## a-SiO2 (1 OH : 6 Si) with a single Mo interstitial, Fermi level in the centre of the gap
DD-PBE0 on r2SCAN geometries results
remark: not checked against measurements; the glass is a bond-switching model; no lower charge was tried
charge state with the lowest formation energy: 1 e

## free-standing ZrO2 slab (parent phase: polar orthorhombic Pca21, orientation: (111), cation layers: 2), polar along c, unpassivated, lateral cell optimized, areas and face polarities as cut
HSE06 on r2SCAN+rVV10 geometries results
remark: not checked against measurements
bulk energy of the parent phase with respect to monoclinic P21/c bulk: 62.7 meV per cation